According to rev-vdW-DF2, Ni(CO)4 on Ni/Si-terminated NiSi(111) with 2.6 preadsorbed H atoms/nm² (1.16 nm² cell) (remark: an adsorbed state may be short-lived) has a net Bader charge on the adsorbate of -0.49 e, a work function change on adsorption of 0.08 eV and a highest harmonic wavenumber of the adsorbate of 2076 cm-1. At the r2SCAN level, vacancy-mediated migration of hafnium in CuAl2 in I4/mcm, no. 140 (on Al's site, paired with a vacancy of Al) (remark: this method missed its lab check) shows an activation energy of diffusion at a fixed vacancy concentration of 0.68 eV. At the transition-state theory on r2SCAN+rVV10 level, a single Co adatom on one layer of pseudomorphic Mo on Ta(110) (remark: not checked against measurements; the added element's arrangement is assumed) shows a rate per path of hopping in the easiest direction (25 °C) of 140000 s⁻¹, a rate per path of hopping in the easiest direction (100 °C) of 3.7e+06 s⁻¹, a rate per path of hopping in the easiest direction (250 °C) of 1.5e+08 s⁻¹ and a rate per path of hopping in the easiest direction (400 °C) of 1.2e+09 s⁻¹. According to r2SCAN+rVV10, the reaction Si-O + H2O → Si-OH + H-O of one molecule with one Si-O bond in densified non-crystalline SiO2 (at one 1.62 Å bond picked as typical, with the attacked Si bonded to 4 O, and the leaving O to 2 Si at an angle of 137° to the bond, at the transition state) (remark: the glass is a bond-switching model; the attacked bond doesn't fully break) has a distance from the attacked Si to the leaving O of 1.96 Å, a distance from the attacked Si to the molecule's O of 1.69 Å, a distance from the molecule's O to the transferred H of 1.72 Å and a distance from the leaving O to the transferred H of 0.99 Å. According to r2SCAN+rVV10 + harmonic transition-state theory on rescaled rev-vdW-DF2 geometries and vibrations, C diffusion toward the bulk at the W(110) surface (1.8 C atoms/nm², from its most stable site up to 2.15 Å deep to that 2.15 to 4.3 Å deep) has a log10 of the rate constant in s⁻¹ (200 °C) of -15.6, a log10 of the rate constant in s⁻¹ (300 °C) of -10.6 and a log10 of the rate constant in s⁻¹ (400 °C) of -7.1. At the rev-vdW-DF2//r2SCAN+rVV10 level, the reaction AlCl3(NH3)2* + 3 H* (on O) → Al vacancy holding 3 H + AlCl3(NH3)2(g) at a top Al atom (originally bonded to 3 O) on bare a-Al2O3 (1.11 nm² cell) (remark: not checked against measurements; one patch of a glass that a learned potential made) shows a desorption energy of the etch product of 2.35 eV. According to HSE06, the Zn_Zr defect in t-ZrO2 (with the pure elements as reservoirs) (remark: a hybrid suits this metal reservoir poorly; not checked against measurements) has a formation energy with Fermi level in mid gap of 7.23 eV, a most stable charge with Fermi level in mid gap of -2 e, a formation energy with Fermi level at valence band top (charge 0) of 9.67 eV and a formation energy with Fermi level at valence band top (charge -2) of 12.97 eV. According to LAK on r2SCAN geometries, an O atom (bonded to 1 Ga and 1 Zn; to 1 In, 1 Ga and 1 Zn without the defect; 1.47 Å from the defect) at interstitial H (charge -1; as a hydroxyl; nearest metals Ga at 2.2 Å, In at 2.6 Å, In at 2.6 Å, Zn at 2.9 Å and In at 3.4 Å) in amorphous InGaZnO4 (cooled at 270 K/ps) (remark: such values missed their lab check; a learned potential made the glass; it may ionize in a larger cell; metals trap two of the electrons, and in HSE06 such forms are almost never as stable as charge +1) has a quadrupole coupling C_Q of ¹⁷O of 3.73 MHz.